O vacancy decorated with 2 F atoms near the amorphous HfO2/amorphous InGaZnO4 interface (5.7 Å deep in a-HfO2, measured from interface 1) was studied in DFT-r2SCAN (remark: one site in one model; a lower structure may be missing; includes a wider rearrangement of the stack; not checked against measurements), where its dissociation energy into 2 separate interstitial F atoms 5.5 Å into amorphous HfO2 (positive if bound), Fermi level at the valence band maximum of amorphous InGaZnO4 equals 2.36 eV.